Simulation summary

Formula & Symmetry & Case & Functional & Remark & Result \\
\hline
MoWSSe3 & Pmn2_1 & - & rVV10 & - & computed lowest direct bandgap 1.130 eV \\
In2Fe & Fmmm & - & DFT-PBEsol & not the ground state & density ρ 8.511 g/cc; average distance from each atom to its closest neighbor 2.703 Å; a 5.342 Å; b-axis length 9.123 Å; lattice parameter c 9.142 Å; mean distance between the indium site and the 15 closest atoms 3.180 Å \\
AlN & F-43m & +3% biaxial strain in the (001) plane & mBEEF & - & ΔE vs. the undeformed cell 16.17 meV per atom; mean biaxial stress (tension positive) 8.178 GPa \\
B2Al2N3As & Pmm2 & - & DFT-r2SCAN & - & density ρ 4.007 g/cc; average distance from each atom to its closest neighbor 1.755 Å; a 2.812 Å; b-axis length 3.078 Å; lattice parameter c 9.219 Å; average distance from the B site to its first coordination shell 1.675 Å \\
CsClI6 & R-3m & - & DFT-PBEsol & doubtful & ⟨ε∞⟩ 5.287; static refractive index n(0) averaged over directions 2.299 \\
PB3O6 & C2 & - & DFT (LDA) & - & electron effective mass 1.46 m_0 \\
MnYSi & P4/nmm & - & vdW-DF-cx & doubtful: it includes the strain energy of another functional's geometry & ΔHf -0.60 eV/atom \\
Ta2PtPd & Amm2 & - & vdW-DF2 & - & computed band gap 0.00 eV \\
NiPtCoMn & P-1 & - & DFT-r2SCAN & - & net spin moment 1.72 μB/atom \\
ordered Al0.5Ga0.5N & Cm & - & SCAN0 & doubtful: it includes the strain energy of another functional's geometry & excess enthalpy over a mechanical mixture of P63mc AlN and P63mc GaN 4.676 meV per atom \\
SnPb3S4 & R-3m & on the lattice of Pb3SnSe4 & PET-OMAD-S (machine-learned potential) & - & min. optical phonon freq. at Γ (imag. as negative) -76.67 cm-1 \\
LiTiPtTl & F-43m & - & DFT-r2SCAN & - & density ρ 11.58 g/cc; average distance from each atom to its closest neighbor 2.766 Å; a 6.388 Å; mean distance between the thallium site and the 8 closest atoms 2.766 Å \\